Computed values

TlSe-type KInS2 (space group #140) by PBEsol (remark: without LO-TO splitting) -> top optical phonon 334 cm⁻¹
KAgSiF6 (space group P312), Mg substituting for Ag, 1 in 6 by r2SCAN+D3(BJ) -> net spin moment of the cell 1 μB
CaPdPtGe2 (space group #119), neutral Pt vacancy defect, 25-atom host supercell by PBEsol -> density of states within about 0.4 eV of the Fermi level 0.494 states/eV per atom
Sr3Mn2O7 (space group #139), neutral Sr vacancy defect (12-fold site), 48-atom host supercell by CAM-B3LYP (remark: not the ground state) -> theoretical widest gap near the Fermi level 3.609 eV, theoretical gap between filled and empty levels 3.609 eV, net spin moment of the cell 22 μB, largest spin moment on one atom 2.805 μB
RuCo2Ni (space group #187), Fe substituting for Ru, on 1 of 9 sublattice sites by r²SCAN (remark: doubtful) -> net spin moment of the cell 43.36 μB
MnPt2Al4 (0001) surface (space group #166), d_slab = 13.5 Å by PBEsol+SOC -> density of states within about 0.2 eV of the Fermi level 0.599 states/eV per atom, largest spin moment on one atom 2.266 μB, largest orbital moment on one atom, in size 0.050 μB
W2Mo4C5Si (space group #156), vanadium substituting for W (6-fold site), 16.7% V substitution by TASK -> density of states within about 0.4 eV of the Fermi level 0.328 states/eV per atom
Sn4SbP2 (11-20) surface (space group #166), d_slab = 10.2 Å by HSE06 -> density of states within about 0.2 eV of the Fermi level 0.260 states/eV per atom
Al5InGa2Sb4As4 (space group #1) by HSE06 -> mean distance from In to its 4 nearest neighbours 2.684 Å
In2SeS (space group Pmn21), (110) surface, 3.8 Å film by PBEsol -> surface energy 0.18 J/m²
FePt2Ni, (100) film, about 9 Å thick, with Ru for the outermost Fe by PBEsol -> density of states within about 0.2 eV of the Fermi level 1.397 states/eV per atom, spin polarisation near the Fermi level -20.75 %, largest spin moment on one atom 3.044 μB
TiIr2 (space group Cmmm) by PET-MAD-S 1.6 (machine-learned potential) (remark: without LO-TO splitting) -> top optical phonon 335 cm⁻¹
MoNi4 (101) surface (space group #87), d_slab = 11.9 Å by BEEF-vdW -> density of states within about 0.2 eV of the Fermi level 1.021 states/eV per atom
Y6As2SbBi3 (space group P-1) by r²SCAN -> lattice constant a 4.324 Å, lattice constant b 8.712 Å, lattice constant c 9.713 Å
TiPd8 (space group #139) by r²SCAN -> theoretical band gap 0.00 eV
RuNi2Cu2 (0001) surface (space group #166), d_slab = 10.2 Å by PBEsol -> density of states within about 0.2 eV of the Fermi level 0.859 states/eV per atom
Ca2WO5 (001) surface (space group #5), d_slab = 16.1 Å by HSE06 -> mean distance to the nearest neighbour 1.950 Å, distance between the film's outermost nuclei 14.04 Å, shortest distance between two atoms 1.775 Å
PtNi3 (010) surface (space group #12), d_slab = 6.5 Å by HSE06 (remark: doubtful: it includes the strain energy of another functional's geometry) -> surface energy 1.88 J/m²
La3CoAl3Si2 (space group P-62m) by r2SCAN+rVV10 -> theoretical band gap 0.00 eV
InGa6AlN8 (space group #216), neutral Cu interstitial, 32-atom host supercell by DD-r2SCANH (remark: doubtful) -> net spin moment of the cell 0.500 μB, largest spin moment on one atom 0.025 μB
PdTl2Br2Cl4 (100) surface (space group #139), d_slab = 13.9 Å by r²SCAN -> mean distance to the nearest neighbour 2.593 Å, distance between the film's outermost nuclei 13.78 Å, shortest distance between two atoms 2.314 Å
Ta3Ru4Cu (space group #47) by r²SCAN -> density of states within about 0.4 eV of the Fermi level 0.384 states/eV per atom
Al2Ge2O7 (space group #11), Si substituting for Ge (site 1 of 2), on 1 of 8 sublattice sites by vdW-DF (remark: doubtful: it includes the strain energy of another functional's geometry) -> substitution energy -3.51 eV
TaNbMoAl9 (space group Fmm2), Fe substituting for Al (next to 8 Al, 2 Nb and 2 Ta), 1 in 27 by PBEsol -> substitution energy 0.33 eV